{"formula": "amorphous InGaZnO4 (cooled at 270 K/ps)", "case": "O atom (of those within 4 Å) whose 1s level changes most at an O vacancy (charge +2)", "xc": "LAK ΔSCF on r2SCAN geometries", "remark": "not checked against measurements; a learned potential made the glass; without the cell's charged background, about 0.2 eV higher per unit of positive charge; some sites aren't minima in HSE06; some sites include a lasting rearrangement of the glass", "ΔE_B(O 1s) relative to the O average in the defect-free film (mean of 32 sites) [eV]": 0.60, "O 1s core-level shift (CLS) from the mean O 1s BE of the defect-free film, minimum across 32 sites [eV]": -0.99, "ΔBE(O 1s) relative to the O mean in the defect-free film (max of 32 sites) [eV]": 1.42, "average O 1s BE shift for the 4 sites with 2 In and 1 Ga nearest neighbors (vs. the O mean in the defect-free film) [eV]": -0.01, "average O 1s BE shift for the 3 sites with 2 In and 2 Zn nearest neighbors (vs. the O mean in the defect-free film) [eV]": 0.30, "average O 1s BE shift for the 6 sites with 1 In and 2 Ga nearest neighbors (vs. the O mean in the defect-free film) [eV]": 1.19}
{"formula": "trimethylsilylated α-cristobalite SiO2(101) (2.4 OSiMe3/nm², 2.4 OH/nm²)", "case": "O atom (in a molecule with no bond to the surface; bonded to C; accepting 2 H bonds from O) of intact adsorbed acetylacetone (enol), θ = 0.61 nm⁻²", "xc": "HSE06 ΔSCF on r2SCAN+rVV10 geometries", "remark": "not checked against measurements; one of several forms of this termination; at best metastable, as a reacted form is lower", "O 1s binding energy minus that of O bonded to C in gaseous acetylacetone [eV]": -0.31}